First-principles data

Crystal & Method & Remark & Result & experiment \\
\hline
I4/mcm CuAl2(110) on R-3c AlF3(0001) & r²SCAN+rVV10 & this method failed a lab check: work of separation & W$_{sep}$ 0.79 J m⁻² & - \\
P4/nmm HfSiS(001) on Fd-3m MgIn2S4(100) & r²SCAN+rVV10 & this method failed a lab check: work of separation & W$_{sep}$ 0.30 J m⁻² & - \\
TiW(110) (Fd-3m) [bcc (110)]/HfO$_2$(110) (Fm-3m) interface & r²SCAN+rVV10 & this method failed a lab check: work of separation & W$_{sep}$ 2.21 J m⁻² & - \\
Sb$_2$AsS$_2$(20-1) (C2/m)/GeSe(100) (Pnma) interface & r²SCAN+rVV10 & - & W$_{sep}$ 0.46 J m⁻²; minimum distance across the interface d$_{min}$ 3.55 Å; interface dipole potential -0.02 eV & - \\
RbLuO$_2$(0001) (R-3m)/AlInP$_2$(100) (P-4m2) [zincblende (110)] interface & r²SCAN+rVV10 & - & W$_{sep}$ 0.32 J m⁻²; minimum distance across the interface d$_{min}$ 3.52 Å; interface dipole potential -2.97 eV & - \\
W$_2$C(101) (Pbcn)/YGa$_2$(11-20) (P6/mmm) interface & r²SCAN+rVV10 & - & W$_{sep}$ 3.75 J m⁻²; minimum distance across the interface d$_{min}$ 2.49 Å; Φ(W$_2$C) − Φ(YGa$_2$) -0.22 eV & - \\
Al(111) (Fm-3m)/NiTiO$_3$(0001) (R-3) interface & r²SCAN+rVV10 & this method failed a lab check: work of separation & W$_{sep}$ 3.69 J m⁻² & - \\
Cr$_2$AlC(0001) (P6$_3$/mmc)/Hf$_5$Si$_3$(0001) (P6$_3$/mcm) interface & r²SCAN+rVV10 & - & W$_{sep}$ 4.61 J m⁻²; minimum distance across the interface d$_{min}$ 2.46 Å; Φ(Cr$_2$AlC) − Φ(Hf$_5$Si$_3$) 0.37 eV & - \\
AlInN$_2$(100) (Pmc2$_1$) [wurtzite (11-20)]/CuGaS$_2$(101) (I-42d) interface & r²SCAN+rVV10 & - & W$_{sep}$ 1.18 J m⁻²; minimum distance across the interface d$_{min}$ 1.95 Å; interface dipole potential -0.42 eV & - \\
K(110)/calcium hexaboride-structured YB$_6$(111) & r²SCAN+rVV10 & - & W$_{sep}$ 0.82 J m⁻²; W$_{adh}$ (upper limit 2 × metal surface energy) 0.26 J m⁻²; contact angle 0 deg; interfacial distance 2.53 Å & - \\
P4/mmm NbRu(111) on Pmna PdP2O6(210) & r²SCAN+rVV10 & this method failed a lab check: work of separation & W$_{sep}$ 2.70 J m⁻² & - \\
Ni$_3$P(110) (I-4)/MgO(100) (Fm-3m) interface & r²SCAN+rVV10 & this method failed a lab check: work of separation & W$_{sep}$ 1.07 J m⁻² & - \\
Nb(110)/Ta-terminated TaN(0001) (tungsten carbide type) & r²SCAN+rVV10 & this method failed its lab check & W$_{sep}$ 5.28 J m⁻²; W$_{adh}$ (upper limit 2 × metal surface energy) 4.96 J m⁻²; contact angle 0 deg & - \\
Co(0001)/C(001) (diamond type) & r²SCAN+rVV10 & this method failed its lab check & W$_{sep}$ 3.70 J m⁻²; W$_{adh}$ (upper limit 2 × metal surface energy) 3.70 J m⁻²; contact angle 63 deg & Co on C (graphite): work of adhesion = 3.2 J/m² (1773 K, liquid metal, not carbon-saturated, wetting angle) \\
TaRu(101) (P4/mmm)/RbSmSe$_2$(10-14) (R-3m) interface & r²SCAN+rVV10 & this method failed a lab check: work of separation & W$_{sep}$ 1.16 J m⁻² & - \\
MnS(100) (Fm-3m)/NbRuSb(110) (F-43m) interface & r²SCAN+rVV10 & - & W$_{sep}$ 1.43 J m⁻²; minimum distance across the interface d$_{min}$ 2.51 Å; interface dipole potential -0.24 eV & - \\
PbSe(100) (Fm-3m)/TbN(100) (Fm-3m) interface & r²SCAN+rVV10 & - & W$_{sep}$ 0.71 J m⁻²; minimum distance across the interface d$_{min}$ 2.44 Å; interface dipole potential 0.82 eV & - \\
Fm-3m Ag(111) on Cm ScAl3N4(010) [wurtzite (11-20)] & r²SCAN+rVV10 & this method failed a lab check: work of separation & W$_{sep}$ 1.10 J m⁻² & - \\
P63/mmc NbSe2(0001) on I4/mcm CoSn2(110) & r²SCAN+rVV10 & - & W$_{sep}$ 0.76 J m⁻²; minimum distance across the interface d$_{min}$ 2.65 Å; Φ(NbSe$_2$) − Φ(CoSn$_2$) 1.25 eV & - \\
Cmcm TiSi2(001) on C2/m HgCdO2(11-1) & r²SCAN+rVV10 & this method failed a lab check: work of separation & W$_{sep}$ 2.21 J m⁻² & - \\
C2/m Zn2V2O7(021) on Pnma GeSe(001) & r²SCAN+rVV10 & - & W$_{sep}$ 0.23 J m⁻²; minimum distance across the interface d$_{min}$ 2.08 Å; interface dipole potential 0.79 eV & - \\
NbN(100) (Fm-3m)/BaHfN$_2$(001) (P4/nmm) interface & r²SCAN+rVV10 & this method failed a lab check: work of separation & W$_{sep}$ 0.68 J m⁻² & - \\
InGaO$_3$(10-12) (P6$_3$/mmc)/GaN(110) (F-43m) interface & r²SCAN+rVV10 & - & W$_{sep}$ 2.44 J m⁻²; minimum distance across the interface d$_{min}$ 1.86 Å; interface dipole potential 1.50 eV & - \\
CuAu(101)/CrB-structured TaB(111) & r²SCAN+rVV10 & - & W$_{sep}$ 3.27 J m⁻²; W$_{adh}$ (upper limit 2 × metal surface energy) 2.81 J m⁻²; contact angle 0 deg; interfacial distance 1.81 Å & - \\